We ran LDA on r2SCAN geometries on slip by 1/6[11-2] on (111) in Cu in Fm-3m, no. 225 (under 3% compressive strain along the plane's normal, counting the work against that constant stress) (remark: not checked against measurements) and found that its unstable SFE with out-of-plane relaxation only is 259 mJ/m² and its generalized stacking fault energy (GSFE) at the end of the slip path, relaxed only normal to the fault plane is 62.4 mJ/m².
When a Mo atom (bonded to 1 O at 2.21 Å, 8 Mo at 2.53 to 3.30 Å and 1 Al at 2.78 Å; 2.0 Å from the defect's centre; in the electrode's outer plane) at an O vacancy (1.2 Å outside the electrode's outer plane) in a stack of Mo(110)/amorphous Al2O3/Mo(110) with an excess of 6.2 O atoms nm⁻² is calculated with LAK ΔSCF on r2SCAN geometries (remark: atoms' shifts narrowly missed their lab check; one small model of the interface; the stack has a lower, rebuilt form), the ΔEB(Mo 3d) relative to the same atom in the defect-free system is -0.27 eV.
We ran vdW-DF2 on SiMe3(OMe) adsorbed on bare NiAl(110) (coverage 1.08 per nm², intact) (remark: the same calculation in r2SCAN+rVV10 missed its lab check) and found that its adsorption energy, negative when adsorption is favourable is -0.47 eV.
When a Mg atom occupying an In lattice site in ZnInGaO4 (zinc indium gallium oxide) in R3m, no. 160 (ordered model, charge +1, no free-carrier scattering, 1e20 defects/cm³) is calculated with r2SCAN + T-matrix and Boltzmann transport (remark: this method missed its lab check on dopants that give free carriers; the defect's scattering is probably a little low; the real, disordered material conducts heat much less well), the phonon thermal conductivity normal to the c-axis at 300 K is 19.8 W/(m K) and the c-axis lattice thermal conductivity κL at 300 K is 15.9 W/(m K).
When a Zn atom (bonded to 4 O; 3.79 Å from the defect) at an O vacancy (charge +2; the missing O was bonded to 4 In; nearest metals In at 2.4 Å, In at 2.4 Å, In at 2.5 Å, In at 2.7 Å and Zn at 3.0 Å) in amorphous In-Zn oxide (In:Zn = 1:2) is calculated with r2SCAN meta-GGA (remark: not checked against measurements; a learned potential made the glass; the structure isn't a minimum in HSE06; without the cell's charged background, about 0.2 eV higher per unit of positive charge; with the core hole its sign may differ), the Zn 1s binding energy shift in the initial-state approximation, relative to the Zn mean in the pristine film is 0.22 eV and the Zn 1s BE shift (initial state only, same atom, defective minus pristine) is 0.03 eV.
When a free-standing (100) film of 7 cation layers cut from body-centred tetragonal (P42/mnm) GaN (indexed on a 5.5 × 5.5 × 3.2 Å cell, bare) is calculated with r2SCAN+rVV10 (remark: not checked against measurements), the eff. coordination no., cation layer 1 from the surface, avg. of both faces is 3.4, the eff. coordination no., cation layer 2 from the surface, avg. of both faces is 3.9, the eff. coordination no., cation layer 3 from the surface, avg. of both faces is 4.0 and the eff. coordination no., cation layer 4 from the surface, avg. of both faces is 4.0.
When the O-loss channel forming VCl⁻ in DEA to gaseous VOCl is calculated with r2SCAN-D4//ωB97X-D3(BJ) (remark: not checked against measurements), the thermodynamic threshold energy at 0 K is 5.60 eV.
We ran DFT (PBEsol) on BaAl2Si2 (barium aluminum silicide) in Cmcm, no. 63 (r2SCAN structure, axes a < c < b) and found that its specific Sharvin conductance, (001) plane is 0.142 ×10¹⁵ S/m², its specific Sharvin conductance, (100) plane is 0.183 ×10¹⁵ S/m², its specific Sharvin conductance, (010) plane is 0.151 ×10¹⁵ S/m², its specific Sharvin conductance, (110) plane is 0.179 ×10¹⁵ S/m², its specific Sharvin conductance, (101) plane is 0.179 ×10¹⁵ S/m² and its specific Sharvin conductance, (011) plane is 0.145 ×10¹⁵ S/m².